Simulation summary

With r2SCAN, we obtain for trigonal Sm18Si4As17 [P-3m1, no. 164] (wavelength: 633, thickness: 10) a b* value of 0.0, a C* (CIE L*C*h) of 1, a planar-surface αs of 62 %, a visible light transmission (VLT) at 10 nm film thickness of 40 %, a width of the photon-energy interval showing hyperbolic behaviour of 0.00 eV and a reflectivity difference ΔR between polarisations at λ = 633 nm of 1 points.